Simulation summary

The initial uptake of dicarbonyl(cyclopentadienyl)(ethyl)ruthenium with no inhibitor on amorphous Si3N4 bearing 4.3 NH2 and 4.3 NH nm⁻² compared with amorphous SiO2 bearing 4.1 OH nm⁻² (precursor at 10 Pa) was studied in transition-state theory on rev-vdW-DF2//r²SCAN+rVV10 (no better than guessing on published processes) (remark: this method missed its lab check on sticking probabilities; first steps on ideal surfaces, not a film's selectivity; one patch of a glass that a learned potential made; the limits are for a further step that takes 1 s or no time; the slab has a lower form; this approach missed its lab check on selectivity; uptake on SiO2 is rough), where its lower bound of log10 of the Si3N4-to-SiO2 uptake-rate ratio at 250 °C equals -7.0, its lower bound of log10 of the Si3N4-to-SiO2 uptake-rate ratio at 350 °C equals -6.4, its upper bound of the log10 uptake-rate ratio of Si3N4 to SiO2 at 250 °C equals -4.8 and its upper bound of the log10 uptake-rate ratio of Si3N4 to SiO2 at 350 °C equals -4.2.
A K_i center in InAs was studied in DD-RSH-CAM + a hydrogenic model with r²SCAN's band mass (remark: a lower state may be missing; spin-orbit coupling matters here, and is left out; this method missed its lab check), where its charge-state transition level (+/0) referenced to the VBM equals 0.53 eV and its donor ionization energy (+/0) equals 0.00 eV.
Within B3LYP-D4/C-PCM with 12 explicit outer waters, [In(C5H7NO4)(H2O)3]+ in aqueous media (octahedral, singlet, ligand bound by 1 amine N and 2 carboxyl O; ligand, in any protonation state: L-glutamate) is found to have an average In–O(carboxyl) bond length of 2.181 Å, an average distance from indium to the coordinated amino nitrogen of 2.237 Å, an average In–O distance to the coordinated water molecules of 2.204 Å, a number of solute–H···OH₂ hydrogen bonds to the outer waters of 8 and a H-bond count with outer waters (solute as acceptor) of 5.
The reaction RuO4 → RuO3* + O* at a full inhibitor layer of ethanol (bound by EtOH → C2H5O* + ½ H2; 5.7 per nm²) on Ru(0001) (clean surface) (1.57 nm² cell, gas at 10 Pa) was studied in transition-state theory on rev-vdW-DF2//r²SCAN+rVV10 (remark: not checked against measurements; a higher saddle may lie on the way; from a constrained structure, not a true saddle; its electronic state is in doubt; the adsorbed precursor is ionized, so this holds only at about one per cell; the inhibitors move aside, over an unknown barrier; with estimated vibrations), where its log10(r_net / s⁻¹) per site at 150 °C, competing reactions neglected equals 4.3, its log10(r_net / s⁻¹) per site at 250 °C, competing reactions neglected equals 4.3 and its log10(r_net / s⁻¹) per site at 350 °C, competing reactions neglected equals 4.2.
near-interfacial V_O defect with one H atom added, a-SiO2 on a-InGaZnO4, model #2 (3.4 Å into the amorphous InGaZnO4 from interface 2) was studied in HSE06 (remark: one site in one model; the passivant doesn't stay bonded at the defect; this method missed its lab check), where its Fermi-contact term A_iso for In-115, atom of highest spin density, q = +2 equals 5440.8 MHz.
ZrO2:Y,Ta (3.12 and 3.12 cat%, respectively) in the monoclinic P21/c phase (stress-free, one quasi-random Zr30YTaO64 cell) was studied in r²SCAN+rVV10, where its mass density equals 5.966 g/cm³ and its effective polar-mode frequency equals 346 1/cm.
Within HSE06 ΔSCF on r²SCAN+rVV10 geometries, a C atom (in C6H6N; bonded to N and 2 C) of the adsorbed product of the step OH* + aniline → NHPh* + H2O on hydroxylated m-HfO2(-111) with terminal and bridging OH coverages of 2.3 and 2.3 nm⁻² (coverage 0.76 per nm²) (remark: not checked against measurements; the product may have lower forms) is found to have a ΔBE(C 1s) vs. C bonded to N and 2 C in C6H5NH2(g) of -0.87 eV.
Ti-site co-substituted α-PbO2-type TiO2 (2 Sc + 1 Mo, 8-f.u. cell) (lowest arrangement found, stress-free) was studied in LDA (remark: the same calculation in r2SCAN+rVV10 missed its lab check; these methods wrongly put other TiO2 phases below rutile; the α-PbO2-type cell's phonons weren't tested), where its energy difference ΔE relative to the rutile structure equals -64.4 meV per formula unit.
a pair of neutral Ni and Zr atoms in vacuum (lowest electronic state found, classical scattering by the repulsive part of the potential, by centre-of-mass energy) was studied in scalar-relativistic LDA (remark: not checked against measurements), where its momentum-transport cross section for collisions at 100 eV equals 3.61 Å², its momentum-transport cross section for collisions at 300 eV equals 2.34 Å², its momentum-transport cross section for collisions at 1000 eV equals 1.36 Å² and its momentum-transport cross section for collisions at 3000 eV equals 0.719 Å².
an extra Al atom in amorphous HfSiO4 (charge +1, mean over cells) was studied in r²SCAN (remark: a learned potential made the glass), where its Bader charge of Al at the transition state of migration equals 1.68 e, its total spin moment at the transition state (TS) of the hop equals 0 μB, its shortest interatomic distance to Al at the migration transition state equals 1.82 Å and its deformation energy of the glass at the diffusion transition state equals 4.86 eV.
the reaction of aqueous H3PO4 with Ga(OH)2(H2O)-OZn(OH)(H2O)2 (a model cluster for oxides of In, Ga, Zn or Sn, including IGZO and ITO) that breaks the Ga-O bond (3 further explicit waters, etchant at 1 mol/L, a path on which the metal first binds the new group) was studied in B3LYP-D4/C-PCM (remark: this method missed its lab check; the metal has fewer neighbors than in many solids, so may react far more easily than its film; the metal may hold too few waters; ωB97M-V's barriers on metals are below measured ones; forms with a further bridge, which can be much lower, were left out), where its ΔG at 25 °C from the lower to the upper of the two points defining the ωB97M-V barrier equals 56.9 kJ/mol.
Within r²SCAN on HSE06 geometries, the (V_Si–S_Si) defect complex in Si (charge +1, spin 1/2, about Cs symmetry, nucleus: Si with 3 Si at 2.34 Å, with the most spin) is found to have an atomic spin population (Voronoi partitioning) of 0.525 electrons.
Within HSE06 on r²SCAN geometries, an O atom (neighbours Ga at 1.89 Å (which has 4 O), Zn at 2.12 Å (4 O), In at 2.12 Å (5 O), In at 2.20 Å (5 O); 2.66 Å from the defect) at interstitial H (charge 0; as H on metal; nearest metals Zn at 1.7 Å, Ga at 2.5 Å, In at 2.8 Å, Ga at 2.9 Å and In at 2.9 Å) in amorphous phase of In-Ga-Zn-O with 3:2:1 cation stoichiometry (remark: a learned potential made the glass; this form is never the stable one in HSE06) is found to have a l = 0 component of the spin population in the atom's PAW augmentation sphere of 0.002 electrons and a p contribution to the atom's net spin in its projector augmented-wave (PAW) sphere of 0.040 electrons.
Within r²SCAN, Heusler ScPt2Sn (r2SCAN structure) (remark: the lattice has imaginary phonons at 295 K in one or more functionals) is found to have a mean Fermi velocity vF of 7.27 ×10⁵ m/s.
Within ωB97X-D3(BJ), the transition state of the gas-phase ligand exchange Ni(acac)2 + BH3 → NiH(acac) + BH2OC(CH3)(CHC(CH3)(O)) (triplet path, step 2 of 2; acac: acetylacetonate) is found to have a distance between the Ni and O atoms whose bond is broken in the reaction of 2.13 Å, a MBO of the Ni–O bond that breaks in the reaction of 0.20, a distance between the B and H atoms whose bond is broken in the reaction of 1.94 Å, a MBO of the B–H bond that breaks in the reaction of 0.26, a distance between the Ni and H atoms that become bonded in the reaction of 1.57 Å and a Ni–H Mayer BO (bond made in the reaction) of 0.72.
Within transition-state theory on optB88-vdW//r²SCAN+rVV10 (no better than guessing on published processes), the initial uptake of tetrakis(dimethylamido)hafnium after the inhibitor HCOOH (100 Pa; a full layer wherever it stays) on bare W(110) against amorphous Si3N4 having 4.3 NH2 and 4.3 NH sites per nm² (precursor at 10 Pa) (remark: r2SCAN+rVV10 missed its lab check on sticking probabilities; first steps on ideal surfaces, not a film's selectivity; one patch of a glass that a learned potential made; the slab has a lower form; this approach missed its lab check on selectivity; uptake on Si3N4 is rough; uptake on W(110) may be too high) is found to have a log10[uptake rate on W(110) / uptake rate on Si3N4] at 150 °C of -7.3 and a log10[uptake rate on W(110) / uptake rate on Si3N4] at 250 °C of -6.4.
a single Cu adatom on Cu(100) under 3% of biaxial tension was studied in PBEsol (remark: not checked against measurements), where its lowest-barrier direction's hop activation energy equals 0.695 eV and its E_exch, barrier for swapping with a top-layer atom equals 0.613 eV.
Within PBEsol ΔSCF on r²SCAN+rVV10 geometries, a surface Ir atom (bonded to 9 Ir, and to In of the adsorbate; level with the adsorbate-free surface's top heavy atom; one of 3 alike) beside reacted InCl3 (split into Cl2In (on Ir) and Cl (on Ir)) on bare Ir(111) (coverage 0.98 per nm²) (remark: its lab check passed, but had no case like this; other products may be lower) is found to have an Ir 4f7/2 BE (vs. EF, one-point calibration to experiment) of 60.34 eV and an Ir 4f7/2 CLS relative to the substrate component of -0.47 eV.
Within scalar-relativistic r²SCAN, a pair of neutral As and Pd atoms in vacuum (lowest electronic state found, relative to the separate atoms) (remark: not checked against measurements) is found to have an interaction energy at a separation of 2.2 Å of -2.312 eV.
A Si_La center in hexagonal La2O3 [P-3m1] (charge -1) was studied in r²SCAN (remark: such values missed their lab check), where its mean initial-state O 1s binding energy shift of 2 atoms at 1.7 Å from the defect centre, relative to the pristine crystal equals 0.36 eV, its O 1s binding energy shift relative to defect-free bulk in the initial-state approximation (single atom 1.8 Å from the defect centre) equals 0.59 eV, its O 1s binding energy shift relative to defect-free bulk in the initial-state approximation (single atom 3.4 Å from the defect centre) equals -0.41 eV, its initial-state O 1s core-level binding energy shift relative to pristine bulk for an atom 3.5 Å from the defect center (3rd highest value among 3 inequivalent site types at that distance) equals -0.48 eV, its initial-state O 1s core-level binding energy shift relative to the pristine crystal for an atom 3.5 Å from the defect center (2nd highest value among 3 inequivalent site types at that distance) equals -0.41 eV and its initial-state O 1s core-level binding-energy shift relative to the perfect crystal (single atom 3.5 Å from the defect center, highest value among 3 inequivalent sites at that distance) equals -0.14 eV.
a pair of neutral Fe and La atoms in vacuum (lowest electronic state found, relative to the separate atoms) was studied in scalar-relativistic LDA (remark: not checked against measurements), where its interaction energy at a separation of 0.7 Å equals 652.1 eV, its interaction energy at a separation of 0.8 Å equals 381.7 eV, its interaction energy at a separation of 0.9 Å equals 220.7 eV, its interaction energy at a separation of 1 Å equals 127.0 eV, its interaction energy at a separation of 1.1 Å equals 72.66 eV and its interaction energy at a separation of 1.2 Å equals 40.57 eV.
Within r²SCAN, GaN:Mg (P63mc, [Mg] = 2.7×10²¹ cm⁻³, 6.25% of Ga sites) (periodic array of neutral dopants, at the undoped r2SCAN lattice, no spin-orbit coupling) (remark: the same calculation in HSE06 missed its lab check; the Fermi level is uncertain) is found to have an energy upshift ΔE of the fundamental absorption edge of 0.361 eV.
Within RPBE + defect scattering theory, a Fe_Si center in CoSi2 [Fm-3m] (remark: not checked against measurements) is found to have a dρ_0/dc (c → 0) of 19.2 μΩ cm per at.%.
Within PBEsol, interstitial H at the Si-terminated CoSi2(111)/Ta-terminated WC-type TaN(0001) coincidence interface (one solute atom per 0.86 nm², matched at 7:12 surface cells, rotated by 10.9°, TaN strained by -2.2% and -2.2%) (remark: not checked against measurements; an idealized interface, with no sites tried inside the TaN) is found to have a segregation energy of the most favorable segregation site, with respect to an interstitial site in bulk CoSi2 (negative for binding) of -1.14 eV.